Simulation summary

| crystal | symmetry | system | functional | ratio of coherences' conductivity κ_C to total lattice thermal conductivity at room temperature (Boltzmann equation, machine-learned force field) [%] | four-phonon scattering fraction for heat-carrying phonons at room temperature (BTE, MLIP) [%] | MLIP-BTE mean free path Λ_50 at 50% thermal conductivity accumulation at room temperature [nm] | lattice contribution to the a-axis thermal conductivity at room temperature (MLFF + BTE) [W/mK] | b-axis lattice thermal conductivity at room temperature (machine-learned interatomic potential, phonon BTE) [W/mK] | c-axis κ_lat at room temperature from Boltzmann transport with a machine-learned force field [W/mK] |
|---|---|---|---|---|---|---|---|---|---|
| Mg3Nb6O11 | P-3m1 | temperature: 300, grain: 50 | Boltzmann equation in PET-MAD, on a structure that the potential relaxed and DFT didn't | 2.17 | 3.0 | 74.9 | 12.85 | 12.85 | 11.30 |